crystal & space group & theory & result \\
\hline
SrIn3Al & I4mm & r²SCAN & calculated bandgap energy 0.00 eV \\
Na2GdIO6 & P21/c & r²SCAN & mean atomic volume 12.9 A^3/atom \\
CdZnAsI & #160 & r2SCAN+rVV10 & electron band mass 0.14 m₀ \\
silver scandium tin sulfide (AgScSnS₄) & #74 & r2SCAN shifted to the HSE06 gap & static index of refraction (electronic only) 2.76; electronic dielectric constant 7.62; 589 nm refractive index 2.95; long-wavelength Δn 0.085; Δn at 589 nm 0.122; energy at which direct absorption first reaches 1 per micrometre 1.03 eV \\
Ni-Ru-Ir compound Ni₃Ru₂Ir₄ & #12 & r²SCAN & ρλ figure of merit along the worst transport axis 12.1 ×10⁻¹⁶ Ω m² \\
RbPuNbO6 & C2 & r2SCAN+U & distance to the convex hull 82 meV per atom; density 4.98 g/cc \\
barium bismuth indium oxide (Ba₂BiInO₆) & #225 & r²SCAN & average partial charge on barium by Bader partitioning 1.60 e; average partial charge on bismuth by Bader partitioning 2.62 e; average partial charge on indium by Bader partitioning 2.02 e; average partial charge on oxygen by Bader partitioning -1.31 e \\
Cr-Ni-Ru-Rh compound CrNiRuRh & #47 & r²SCAN & reflectivity (450 nm) 69 %; reflectivity (550 nm) 68 %; reflectivity (633 nm) 67 %; reflectivity (650 nm) 67 % \\
La₄Bi₂PSe & #10 & r2SCAN+rVV10 & average Bader volume per La atom 24.1 Å³; average Bader volume per Bi atom 44.5 Å³; average Bader volume per P atom 35.0 Å³; average Bader volume per Se atom 34.9 Å³ \\
V-Mn-Ga compound VMnGa & #194 & r²SCAN & ΔHf -0.29 eV atom⁻¹ \\
UCoGe & P63/mmc & r²SCAN & mean atomic volume 18.0 A^3/atom \\
K2Cd(TeO3)2 & R-3m & r²SCAN & average partial charge on potassium by Bader partitioning 0.88 e; average partial charge on cadmium by Bader partitioning 1.34 e; average partial charge on tellurium by Bader partitioning 2.17 e; average partial charge on oxygen by Bader partitioning -1.24 e \\